Calculated properties

We ran r2SCAN+D3(BJ) on As substituting for Se (next to 3 Ta) in HfTaS2Se2 (Cm) (1 in 12) and found that its lattice parameter along the a axis is 13.59 Å, its unit-cell parameter b is 3.550 Å, its c is 12.32 Å, its average distance from the dopant site to its 3 nearest neighbors is 2.557 Å and its volume change per atom is -0.311 %.

When the point defect F(P) in WC-type molybdenum phosphide (5.56% F) is calculated with DFT-r2SCAN, the lattice parameter along the a axis is 3.216 Å, the c is 3.208 Å, the average distance from the dopant site to its 6 nearest neighbors is 2.515 Å and the volume change per atom is -0.365 %.

We ran DFT-r2SCAN on Cl substituting for S in MgZnS2 (P-4m2) (1 in 16) and found that its lattice parameter along the a axis is 3.943 Å, its c is 5.551 Å, its average distance from the dopant site to its 4 nearest neighbors is 2.646 Å and its volume change per atom is 2.268 %.

We ran DFT-HSE06 on the point defect Sr(Ba) in BaLa₂ZnO₅ (#140) (1 in 4) and found that its lattice parameter along the a axis is 6.877 Å, its c is 11.55 Å, its average distance from the dopant site to its 10 nearest neighbors is 2.909 Å and its volume change per atom is -0.784 %.